wurtzite gallium nitride, interstitial Rh atom (Rh_i), charge 0, spin 1/2, about C1 symmetry, nucleus: Ga with 4 N at 1.91 to 1.95 Å, 4.16 Å from the atom with the most spin by r2SCAN on HSE06 geometries (remark: the isotropic part lacks core polarization; in a test radical the isotropic part was over 25% off the all-electron value) -> isotropic ⁶⁹Ga hyperfine coupling a 69.9 MHz, axial ⁶⁹Ga hyperfine coupling b (A∥ = a + 2b) 5.24 MHz
beta-gallium(III) oxide [C2/m], Fe substituting for Ga (Fe_Ga), charge -1, spin 2, on the Ga site with 6 O at a mean 2.00 Å, about Cs symmetry, nucleus: Ga with 6 O at 1.89 to 2.11 Å, 3.04 Å from the atom with the most spin, mean of 2 alike by DD-PBE0 on HSE06 geometries (remark: rough, as it's sensitive to the k-mesh; the isotropic part lacks core polarization) -> isotropic ⁶⁹Ga hyperfine coupling a -7.53 MHz, axial ⁶⁹Ga hyperfine coupling b (A∥ = a + 2b) 0.58 MHz
cubic gallium phosphide, Cu substituting for Ga (Cu_Ga), charge -1, spin 1/2, about C1 symmetry, nucleus: Ga with 4 P at 2.36 to 2.38 Å, 3.75 Å from the atom with the most spin, mean of 2 alike by HSE06 (remark: the isotropic part lacks core polarization) -> isotropic ⁶⁹Ga hyperfine coupling a 25.0 MHz, axial ⁶⁹Ga hyperfine coupling b (A∥ = a + 2b) 6.28 MHz
cubic gallium arsenide, Ga–Ga defect pair (Ga_As–Ga_As), charge +1, spin 1/2, about Cs symmetry, nucleus: Ga with 3 As at 2.44 to 2.46 Å and 1 Ga at 2.56 Å, 2.56 Å from the atom with the most spin, mean of 2 alike by HSE06 (remark: the ground state is unsure; the isotropic part lacks core polarization) -> isotropic ⁶⁹Ga hyperfine coupling a 167 MHz, axial ⁶⁹Ga hyperfine coupling b (A∥ = a + 2b) 44.4 MHz